Calculated properties

Compound; Symmetry; System; Functional; Remark; Result
HfSiO4; I41/amd; As on Si's site; DD-RSH-CAM; this method missed its lab check; "transition level (+/-) above Ev 5.75 eV; transition level (+/-) below Ec 3.11 eV"
clean Ru(0001) surface; -; "band of the C-C stretch of CH bonded to two C and Ru (mixed with the bend of CH bonded to two C and Ru; the 4th highest in wavenumber of 4 such; one mode per cell) at the reacting site after the step aniline → NHPh* + H* (aniline dissociates at a bond to H), 1.0 nm² cell"; rev-vdW-DF2; "such values missed their lab check in r2SCAN+rVV10; the product may have lower forms"; ν̃_harm 916 cm⁻¹
InGaZnO₄:Sb (R3m, 11.1% substitution on the Ga site, [Sb] = 1.4×10²¹ cm⁻³); -; crystal with Ga and Zn in separate layers, periodic array of neutral dopants, at the undoped r2SCAN lattice, no spin-orbit coupling; LAK on r²SCAN geometries; not checked against measurements; "doping-induced valence band edge shift (aligned at the host cores) 0.001 eV; band-unfolding weight of the VBM state 97 %; VBM weight on Sb 0.1 %"
O⁻ + Te channel in DEA to gaseous TeO; -; -; CCSD(T)//ωB97X-D3(BJ); not checked against measurements; 0 K thermochemical threshold energy 2.28 eV
amorphous InGaZnO₄ (a-InGaZnO₄); -; "O atom (bonded to 1 In, 2 Ga and 1 Zn; 3.24 Å from the defect) at an O vacancy holding one H (charge -1; as H on metal; the missing O was bonded to 1 In, 1 Ga and 1 Zn; nearest metals In at 1.9 Å, Ga at 2.1 Å, Zn at 2.1 Å, Ga at 2.8 Å and Ga at 3.2 Å)"; HSE06 on r²SCAN geometries; "such values missed their lab check; a learned potential made the glass; it may ionize in a larger cell; metals trap two of the electrons, and in HSE06 such forms are almost never as stable as charge +1"; C_Q (e²qQ/h) of ¹⁷O -1.54 MHz
SiO₂(101) (α-cristobalite, single SiOH: 4.9 nm⁻²); -; "surface O atom (bonded to Si, and to W of the adsorbate; 0.1 Å above the adsorbate-free surface's top heavy atom) beside the adsorbed product of the step O-WF5* + NH3 → O-WF4(NH2)* + HF (earlier: WF6 binds at O-H and loses F as HF), coverage 0.61 per nm²"; PBEsol ΔSCF on r²SCAN+rVV10 geometries; "its lab check passed, but had no case like this; the product may have lower forms"; "O 1s core-level binding energy (CLBE, from the surface's pre-adsorption vacuum level, aligned to one measured peak) 538.43 eV; binding energy offset of the oxygen 1s photoemission peak from the substrate's own peak 0.49 eV"
the gas-phase dissociative ionization e⁻ + BO2 → BO + O⁺ + 2 e⁻; -; -; CCSD(T)//ωB97X-D3(BJ); not checked against measurements; 0 K thermochemical threshold energy 18.93 eV
Si(111):H (1 H per top Si); -; etch step (*Si)GeH2F + H2O(g) → *SiH + GeH2F(OH)(g) (H2O breaking the last Ge-Si back bond), 1.15 nm² cell; HSE06-D3(BJ)//r²SCAN+rVV10; not checked against measurements; "ΔE_ads prior to reaction (< 0 when bound) -0.27 eV; net energy change from isolated reactants to isolated products 0.32 eV; ΔE (separated reactants → adsorbed products) 0.07 eV; desorption energy of the gas-phase product 0.25 eV"
RuCp2 adsorbed on amorphous Al2O3 with 7.2 F per nm²; -; coverage 0.90 per nm², intact; r²SCAN+rVV10; "one small patch, and a learned potential made the glass; the surface is metastable, as it has a lower form"; "E_def(surface) 0.33 eV; ΔE_def of the adsorbate 0.06 eV; ΔE_int of the deformed adsorbate and slab -1.39 eV; nonlocal correlation contribution to the adsorption energy (dispersion) -0.39 eV"
clean RuAl(110); -; "surface Ru atom (bonded to 6 Al and 4 Ru, and to O and C of the adsorbate; 0.1 Å above the adsorbate-free surface's top heavy atom; one of 2 alike) beside reacted tricarbonyl(2,3-dimethylbutadiene)ruthenium (split into C8H10O2Ru (on Al and Ru) and CO (on Ru)), coverage 1.00 per nm²"; RPBE ΔSCF on r²SCAN+rVV10 geometries; "its lab check passed, but had no case like this; other products may be lower"; binding energy offset of the ruthenium 3d5/2 photoemission peak from the substrate's own peak 0.19 eV
gas-phase reaction WCl3(OH)3 → WCl3(OH)2 + OH; -; -; CCSD(T)//PBE0-D3(BJ); not checked against measurements; DH_298 (bond dissociation enthalpy) 295.2 kJ mol⁻¹
fluorinated wurtzite ZnO(10-10), with 11.9 F per nm²; -; ligand transfer F* + SiCl3(CH3) → Cl* + SiFCl2(CH3), which hands Cl to a top Zn atom (originally bonded to 4 F and 1 O), 1.34 nm² cell; rev-vdW-DF2//r²SCAN+rVV10; "not checked against measurements; the surface is metastable, as it has a lower form"; "ΔE_ads before reaction (negative if bound) -0.43 eV; energy of reaction between the separated reactants and the separated products -0.99 eV; ΔE_rxn (separated reactants → adsorbed products, before desorption) -0.76 eV; E_des of the gaseous product -0.23 eV"